Simulation summary

1. hexagonal YHBrI in P63mc, P = 3 GPa: rVV10 (remark: without LO-TO splitting) highest phonon wavenumber at q = 0 (without LO–TO splitting) 1061 1/cm
2. tetragonal In2B2P3As in P-4m2: r2SCAN (remark: without LO-TO splitting) highest phonon wavenumber at q = 0 (without LO–TO splitting) 641 1/cm
3. triclinic Nb2O2IBr3 in P1, uniaxial [010] strain of +2%: CHGNet 0.3.0+D3(BJ) (machine-learned potential) (remark: without LO-TO splitting) highest phonon wavenumber at q = 0 (without LO–TO splitting) 425 1/cm
4. CuPt-ordered GaAlAs2 in R3m, at 2 GPa: PBEsol (remark: without LO-TO splitting) highest phonon wavenumber at q = 0 (without LO–TO splitting) 370 1/cm
5. tetragonal Ag2InGaTe4 in I-42m: vdW-DF2 (remark: without LO-TO splitting) highest phonon wavenumber at q = 0 (without LO–TO splitting) 174 1/cm
6. trigonal rubidium tellurite in P321, (0001) in-plane biaxial strain of -0.75%: HSE06 (remark: without LO-TO splitting) highest phonon wavenumber at q = 0 (without LO–TO splitting) 792 1/cm
7. CaIr2SiGe in I4mm: SevenNet-l3i5 (machine-learned potential) (remark: without LO-TO splitting) highest phonon wavenumber at q = 0 (without LO–TO splitting) 364 1/cm
8. tetragonal GaGe2Bi in I-42d: r2SCAN (remark: without LO-TO splitting) highest phonon wavenumber at q = 0 (without LO–TO splitting) 264 1/cm
9. hexagonal NaCaLuH6 in P-6, P = 5 GPa: Hartree-Fock (remark: without LO-TO splitting) highest phonon wavenumber at q = 0 (without LO–TO splitting) 1385 1/cm
10. rhombohedral Hf2NiGa3 in R-3m: PBEsol (remark: without LO-TO splitting) highest phonon wavenumber at q = 0 (without LO–TO splitting) 309 1/cm
11. In3Ga2N4As in R3m, +1.5% uniaxial strain along [0001]: PBEsol (remark: without LO-TO splitting) highest phonon wavenumber at q = 0 (without LO–TO splitting) 628 1/cm
12. tetragonal SrPd2SiP in I4mm: PBEsol (remark: without LO-TO splitting) highest phonon wavenumber at q = 0 (without LO–TO splitting) 356 1/cm
13. Ga6Se5S in P3m1, +2.4% uniaxial strain along [1-100], other dimensions held: PET-OMAD-S+D3(BJ) (machine-learned potential) (remark: without LO-TO splitting) highest phonon wavenumber at q = 0 (without LO–TO splitting) 320 1/cm
14. Sn4SSeTe2 in R3m: r2SCAN (remark: without LO-TO splitting) highest phonon wavenumber at q = 0 (without LO–TO splitting) 194 1/cm
15. Cs2LiAuF6 in I4/mmm, +4.5% shear strain between [110] and [001]: r2SCAN (remark: without LO-TO splitting) highest phonon wavenumber at q = 0 (without LO–TO splitting) 596 1/cm
16. RbNaSb2S4 in C2: r2SCAN (remark: without LO-TO splitting) highest phonon wavenumber at q = 0 (without LO–TO splitting) 335 1/cm